Computed values

| formula | case | functional | remark | result |
|---|---|---|---|---|
| an adlayer of atomic Br on N-terminated ε-TaN(10-11) | 1.12 nm² cell | optB88-vdW//rev-vdW-DF2 | not checked against measurements; the surface itself rearranges | mean formation energy per adsorbate at 8.9 per nm², against Br2(g) -1.95 eV; mean formation energy per adsorbate at 10.7 per nm², against Br2(g) -1.58 eV |
| amorphous oxide with a metal composition of In:Ga:Zn = 5:1:3 | O atom (bonded to 2 In and 1 Ga; 2.90 Å from the defect) at an O vacancy holding one H (charge +1; as H on metal; the missing O was bonded to 3 In and 1 Zn; nearest metals In at 1.9 Å, In at 2.5 Å, In at 2.5 Å, Zn at 2.6 Å and In at 3.3 Å) | HSE06 on r2SCAN geometries | such values missed their lab check; a learned potential made the glass; includes a lasting rearrangement of the glass | electric quadrupole coupling constant C_Q of the O-17 nucleus 4.95 MHz |
| reaction between H3PO4 and SiH(SiH3)3 in aqueous solution giving P(O)(OH)2(OSiH(SiH3)2) and SiH4 | 1 M undissociated species in pure water, implicit solvent only | ωB97M-V/C-PCM//B3LYP-D4 | checked against only a few measurements | Gibbs free energy of reaction at 25 °C -60.2 kJ/mol |
| SOCl2 adsorbed on Si0.5Ge0.5(100)-(2×1), with one H on each dimer atom | coverage 0.82 per nm², intact | r2SCAN+rVV10 | one random arrangement of the alloy; at best metastable, as a reacted form is lower in r2SCAN+rVV10 | q_ads (Bader, net) -0.06 e; vacuum level shift ΔE_vac due to adsorption -0.04 eV |